First-principles data

K3SbSe3S (space group No. 161) was studied in r²SCAN+rVV10, where its bulk modulus equals 17 GPa.
A neutral oxygen monovacancy in tricalcium tungstate (space group No. 146) was studied in r²SCAN+U, where its change of the net moment by a vacancy equals 2 μB.
Within r²SCAN+rVV10, the (021) face of sodium barium tin oxide (Na2Ba9Sn3O4) (space group No. 65) is found to have a work function of 2.17 eV.
Within HSE, LiMg3Ti7SiO16 (space group No. 1) is found to have a largest atomic moment of 0.67 μB, a magnetisation of 0.00 T and a lead of parallel spins over the best other order of -8 meV per magnetic atom.
Within r²SCAN, the (010) face of hafnium gold nitride (Hf11Au6N6) (space group No. 63) (remark: on the Hf side of (010), O next to Hf, H to Au and Hf) is found to have a barrier to splitting adsorbed H2O in r2SCAN of 0.27 eV and a transition-state energy for splitting H2O in r2SCAN of -0.91 eV.
the intermetallic NiCu2Ag3Al2(001) surface (space group No. 129) (slab: large) was studied in r²SCAN, where its adsorption energy of O by r2SCAN equals 1.52 eV.
Within r²SCAN+rVV10, PdSiSe3 (space group No. 128) is found to have a formation energy of -0.43 eV/atom.
Bi3PdGe2O11 (space group No. 48) was studied in r²SCAN, where its calculated band gap equals 0.00 eV.
Within r²SCAN, Pt3CuSn6 (space group P-3m1) (no spin) is found to have a volume of 21.6 Å³/atom.
intermetallic V2Tc (space group No. 164) was studied in r²SCAN, where its density equals 8.25 g/cm³, its energy above competing phases equals 25 meV/atom, its cohesive energy equals 5.57 eV/atom and its states at Fermi level equals 0.52 per eV per atom.
Within HSE06+D3, intermetallic MgCuBi (space group No. 216) is found to have a density of 8.14 g/cm³.
Within HSEsol, Ag5MgBeAl5Te12 (space group No. 1) is found to have a volume of 29.3 Å³/atom.